Computed values

INi2P (Cm, #8), +3.6% (001) biaxial strain
functional: PBE
density of states N(E) averaged over approximately EF ± 0.2 eV: 0.700 states/eV per atom
ΔE vs. the undeformed cell: 24.06 meV atom⁻¹
mean in-plane stress σ∥ (positive = tensile): 5.601 GPa

Ti3MoCN (Imm2), -3% uniaxial strain along [010]
functional: PBE
density of states N(E) averaged over approximately EF ± 0.2 eV: 0.600 states/eV per atom
ΔE vs. the undeformed cell: 11.76 meV atom⁻¹
uniaxial tensile stress (negative in compression): -9.448 GPa

Mg4AuBi2Sb3 (Pm), +2.4% uniaxial strain along [100]
functional: LDA
density of states N(E) averaged over approximately EF ± 0.2 eV: 0.095 states/eV per atom

hcp Pd (P63/mmc), -1% biaxial strain in the (10-10) plane
functional: rev-vdW-DF2
density of states N(E) averaged over approximately EF ± 0.2 eV: 2.429 states/eV per atom
ΔE vs. the undeformed cell: 2.442 meV atom⁻¹
mean in-plane stress σ∥ (positive = tensile): -2.221 GPa